| Formula | Space group | System | Theory | Net spin on the atom (in its Voronoi cell) [electrons] |
|---|---|---|---|---|
| diamond cubic Si | Fd-3m | Zn on Si's site next to interstitial Fe, charge -1, spin 3/2, about C3v symmetry, nucleus: Si with 4 Si at 2.35 to 2.39 Å and 1 Fe at 2.80 Å, 2.8 Å from the atom with the most spin, mean of 3 alike | DD-PBE0 on HSE06 geometries | -0.018 |